formula; case; method; remark; result
O substituting for C close to the interface of SiO2 with the polar 4H-SiC surfaces; 3.6 Å into the 4H-SiC from interface 2, the C face, (000-1), of 4H-SiC against SiO2, at a site bonded to 4 Si, Fermi level at the VBM of 4H-SiC, against O2 molecules and graphite; DFT-HSE06; "one site in one model; not checked against measurements"; "defect formation energy in charge state +2 -4.02 eV; defect formation energy in charge state +1 -2.42 eV; defect formation energy in charge state 0 -1.07 eV; defect formation energy in charge state -1 2.34 eV"
Cl on O's site in amorphous In-Ga-Zn oxide (In:Ga:Zn = 4:1:1); at an O site originally bonded to Ga at 2.00 Å, Zn at 2.07 Å, In at 2.27 Å, In at 2.30 Å, Fermi level at the conduction band minimum, against ½Cl2 and ½O2; DD-PBE0; "a learned potential made the glass; not checked against measurements; one site in one model"; formation energy in charge state +1 1.27 eV
RuCp adsorbed on Al-terminated RuAl(100) precovered with 7.4 Al per nm²; 1.07 nm² cell; RPBE//rev-vdW-DF2; the same calculation in rev-vdW-DF2 missed its lab check on clean surfaces; "formation energy relative to Ru(s), CH4(g) and H2(g) 4.64 eV; change in adsorbate binding energy from the clean surface (positive = weakened, negative = strengthened) -1.04 eV"
SiClI on Co/Si-terminated CoSi2(110); -; optB88-vdW//rev-vdW-DF2; the same calculation in rev-vdW-DF2 missed its lab check; formation energy with HCl(g), SiH4(g), HI(g) and H2(g) as reference species -2.60 eV
H interstitial near the HfSiO4–Si(001) interface; 0.2 Å into the amorphous HfSiO4 from interface 1, the upper (001) face of Si against HfSiO4, bonded to 1 Si at charge +1, bonded to 1 Si at charge -1, Fermi level at the VBM of Si, against H2 molecules; DFT-HSE06; "one site in one model; its depth differs with its charge; not checked against measurements"; defect formation energy in charge state -1 1.59 eV
SiH3SiH2SiH2/Si-covered δ-Ni2Si(100) (b < a < c, Ni-terminated, 13.4 Si/nm²); 1.05 nm² cell; r2SCAN+rVV10//rev-vdW-DF2; "the same calculation in rev-vdW-DF2 missed its lab check on clean surfaces; the surface itself rearranges"; ΔE_form (ref. SiH4(g) and H2(g)) -1.33 eV
V_O+H complex in a-GaSnO with Ga:Sn = 1:1; mean over sites, Fermi level at the conduction band minimum, against ½O2 and ½H2; DD-PBE0; "a learned potential made the glass; not checked against measurements; some of its traps are shallow in r2SCAN, and may ionise in a larger cell; at some sites another trap is over 1 eV lower"; formation energy in charge state -1 3.97 eV
CHNH2 on the (001) face of Al/Cu-terminated η2-CuAl in the b < c < a setting; -; r2SCAN+rVV10//rev-vdW-DF2; the same calculation in rev-vdW-DF2 missed its lab check; formation energy w.r.t. CH4(g) + NH3(g) + H2(g) 1.12 eV
CH3CH(CH3)NH on the Ni/Si-terminated NiSi(010) surface (b < a < c setting); -; r2SCAN+rVV10//rev-vdW-DF2; the same calculation in rev-vdW-DF2 missed its lab check; formation energy w.r.t. CH4(g) + NH3(g) + H2(g) 0.79 eV
Ge on Si's site near the interface of SiO2 on Si0.75Ge0.25(001) strained to Si; 1.2 Å into the amorphous SiO2 from interface 1, at a site bonded to 4 O, Fermi level at the VBM of Si0.75Ge0.25, against Ge and Si; DFT-HSE06; "one site in one model; not checked against measurements"; defect formation energy in charge state 0 3.69 eV
Al(N(CH3)3) adsorbed on Al/Cu-terminated θ-CuAl2(101); -; RPBE//rev-vdW-DF2; the same calculation in rev-vdW-DF2 missed its lab check; formation energy relative to Al(s), CH4(g), NH3(g) and H2(g) 2.68 eV
CHCHC adsorbed on Ir(211) precovered with 5.5 O per nm²; 1.09 nm² cell; rev-vdW-DF2; this method missed its lab check on clean surfaces; "ΔE_form (ref. CH4(g) and H2(g)) 2.84 eV; change in adsorbate binding energy from the clean surface (positive = weakened, negative = strengthened) 0.73 eV"
interstitial O in amorphous InGaZnO4 (cooled at 270 K/ps); at a site where it rests at charge 0 as a peroxide ion, with O bonded to Zn at 2.01 Å, Zn at 2.05 Å, In at 2.34 Å, and O bonded to Zn at 2.06 Å, Ga at 2.14 Å, Fermi level at the conduction band minimum, against ½O2; HISS; "a learned potential made the glass; not checked against measurements, and a related check on crystals missed; one site in one model; includes a lasting rearrangement of the glass"; formation energy in charge state 0 0.76 eV
O vacancy near the SiO2/Si0.5Ge0.5(001) interface, with Si0.5Ge0.5 strained to Si; 5.6 Å into the amorphous SiO2 from interface 1, at a site bonded to 2 Si, Fermi level at the VBM of Si0.5Ge0.5, against O2 molecules; DFT-r2SCAN; "one site in one model; not checked against measurements"; defect formation energy in charge state 0 5.96 eV
O vacancy in the interfacial region of orthorhombic Hf0.5Zr0.5O2(100) on amorphous Al2O3; 0.7 Å into the amorphous Al2O3 from interface 1, at a site bonded to 2 Al + 1 Hf, Fermi level at the VBM of orthorhombic Hf0.5Zr0.5O2, against O2 molecules; DFT-r2SCAN; "one site in one model; a lower structure may be missing; not checked against measurements"; defect formation energy in charge state +2 -0.90 eV
V_O near the a-Al2O3/1L-MoS2 interface; 3.7 Å into the amorphous Al2O3 from interface 1, at a site bonded to 3 Al, Fermi level at the VBM of monolayer MoS2, against O2 molecules; HISS; "one site in one model; not checked against measurements"; defect formation energy in charge state 0 7.17 eV